## Eu2IF3 (space group P-3m1)
r²SCAN+rVV10 results
maximum local magnetic moment: 6.74 μB
μ0M: 1.40 T
FM stabilisation energy against the most favourable competing order: 1 meV per magnetic atom